HfSi2O6 (Ibam); G0W0 with the Bethe-Salpeter equation (from r2SCAN); lowest zero-momentum exciton energy EX (G0W0/BSE): 7.35 eV; calculated exciton binding energy included in the optical gap: 1.14 eV